GGA-PBEsol predicts that Rb2NaAgTi2O6 (space group C2) (remark: doubtful: the cell and its end members may not have kept one structure) has a mixing energy relative to RbNaTiO3 and RbAgTiO3 in the C2/c structure of 1.654 meV atom⁻¹.